ZnPTe3 (space group No. 12), free-standing 2D crystal, 1 monolayer | PET-OMat-S+D3(BJ) (machine-learned potential) | cleaving energy 0.33 J/m²
indium monotelluride (InTe) (space group No. 194), free-standing 2D crystal, 3 layers thick | SevenNet-0+D3(BJ) (machine-learned potential) | cleaving energy 0.33 J/m²